Computed values

Task: estimate the r2SCAN result for orthorhombic TaNbO₅ (space group Pnma).
Answer: ΔHf -2.97 eV/atom

Task: estimate the RPA, on RPBE's structures result for a tetragonal Pd₅Ag₆Sb(001) slab (space group P4/mmm) (sites: 2).
Answer: RPA adsorption energy of H 0.20 eV, CO adsorption energy E_ads calculated within the random-phase approximation (RPA) -0.12 eV and RPA adsorption energy of H relative to that of CO 0.32 eV

Q: What does r2SCAN+U+rVV10 give for 3R-CuGaO₂?
A: The shear modulus of elasticity is 63 GPa and the tensile modulus is 168 GPa.

Q: What does r2SCAN+U give for monoclinic Cu₃HfTa₃O₁₁ (space group C2/c)?
A: The volume per atom is 11.9 A^3/atom.